First-principles data

- SrCaS2O8 in P-3m1, Cl substituting for O (1-fold site), 1 in 24: AM05 net spin magnetisation per cell 1 μB, highest spin moment of any atom 0.260 μB
- Ta3Cu in Pm-3n, Zr substituting for Ta, 1 in 24: r2SCAN electronic density of states near the Fermi level (within about 0.4 eV) 1.070 states/eV per atom